Calculated properties

When Ba on Ga's site in beta-Ga2O3 (C2/m) (on the 4i site with 4 O neighbours at a mean 1.85 Å) is calculated with r²SCAN (remark: this charge state isn't settled), the Bader charge of the Ba atom in charge state +3 is 1.60 e.

When a Ba-on-Ce substitution in ceria (CeO2) (Fm-3m) is calculated with r²SCAN, the Bader charge of the Ba atom in charge state +2 is 1.59 e, the Bader charge of the Ba atom in charge state 0 is 1.56 e and the Bader charge of the Ba atom in charge state -2 is 1.53 e.